Simulation summary

r2SCAN run on Pt5Cu (C2/m) finished: net spin moment = 0.0 μB per atom
r2SCAN run on W₃B₂ (I4₁/amd) finished: net spin moment = 0.0 μB per atom
r2SCAN run on beta-NaVO3 (Pnma) finished: net spin moment = 0.0 μB per atom
r2SCAN+rVV10 run on 3R-Nb₂CS₂ finished: net spin moment = 0.0 μB per atom
r2SCAN run on HgSi₂₉N₄₀ (Pm) finished: net spin moment = 0.0 μB per atom
r2SCAN run on CaAl₂P₂ (P6₃/mmc) finished: net spin moment = 0.0 μB per atom
r2SCAN run on BeGa2SiN4 (I-42m) finished: net spin moment = 0.0 μB per atom
r2SCAN+rVV10 run on AgSbSe₃ (Pnma) finished: net spin moment = 0.0 μB per atom
r2SCAN run on Rh₂UO₆ (P4₂/mnm) finished: net spin moment = 0.0 μB per atom
r2SCAN run on LaPrAl (P6₃/mmc) (remark: 4f moments left out) finished: net spin moment = 0.0 μB per atom
HSE06 run on beta-bismuth tetratitanate finished: net spin moment = 0.0 μB per atom
r2SCAN run on BaPbSi₂O₆ (Cmcm) finished: net spin moment = 0.0 μB per atom
r2SCAN run on Sc₃Te₂S (Immm) finished: net spin moment = 0.0 μB per atom
r2SCAN run on Pd₇Te₃ (C2/m) finished: net spin moment = 0.0 μB per atom
HSE06 run on CuGa5O8 (F-43m) finished: net spin moment = 0.0 μB per atom
r2SCAN run on Cu23Ag17 (P1) finished: net spin moment = 0.0 μB per atom